DFT results

[DFT-HSE06] tetragonal As2 Ba1 Mg2(100) surface (space group No. 139), 8.6 Å film: theoretical VBM–CBM gap = 0.97 eV
[DFT-HSE06] hexagonal C1 S1 Y2(11-20) surface (space group No. 194), 5.5 Å film: theoretical VBM–CBM gap = 0.89 eV